Computed values

Compound & Case & Theory & Remark & Energy of the segregated solute minus that of the solute on a substitutional site in bulk Rh [eV] \\
\hline
copper at the Σ3 (112)[1-10] symmetric tilt grain boundary in fcc rhodium & solute replacing Rh at 0.5 Å from the GB plane, coverage of 1 atom per 0.71 nm² & r2SCAN meta-GGA & this method missed its lab check & -0.08 \\